Simulation summary

Crystal & Symmetry & Method & Remark & Heat of formation [eV per atom] \\
\hline
Al5GaAs5Se & P1, #1 & r2SCAN+SOC & doubtful: it includes the strain energy of another functional's geometry & -0.32 \\
HfNbCSi & P-3m1, #164 & DFT-r2SCAN & - & -0.76 \\
magnesium cadmium copper telluride MgCdCu2Te4 & I-4m2, #119 & DFT-r2SCAN & - & -0.25 \\
Sc2Y2GaP5 & R-3m & r2SCAN+SOC & doubtful: it includes the strain energy of another functional's geometry & -1.35 \\